Calculated properties

Within HSE06, an added P atom (bonded to 3 C at 1.89 to 1.92 Å; 0.5 Å into the 4H-SiC from the interface at the Si face (0001) of 4H-SiC) at a Si dangling bond (backed by three C) with P in place of the Si (charge 0; 0.5 Å into the 4H-SiC from the interface at the Si face (0001) of 4H-SiC) in a stack of model 3 of a 4H-SiC slab with SiO₂-covered polar surfaces (remark: one small model of the interface) is found to have an IAO partial charge on P in the ground state of 0.53 e.